Simulation summary

Calculations on the aqueous species Cd(CH2N5)(H2O)5⁺ (distorted octahedral, singlet, ligand bound by 1 ring N; ligand, in any protonation state: 5-aminotetrazolate) with ωB97M-V/SMD//B3LYP-D4 with no outer waters yield a Wiberg bond order from Cd to the ligand's ring N of 0.19, a lowest Wiberg bond order from Cd to water of 0.09 and a highest Wiberg bond order from Cd to water of 0.12. With ωB97M-V/SMD//B3LYP-D4 with no outer waters, we obtain for the aqueous species Cd(C6H4N3)(H2O)5⁺ (octahedral, singlet, ligand bound by 1 ring N; ligand, in any protonation state: benzotriazole) a Wiberg bond order from Cd to the ligand's ring N of 0.21, a lowest Wiberg bond order from Cd to water of 0.08 and a highest Wiberg bond order from Cd to water of 0.11.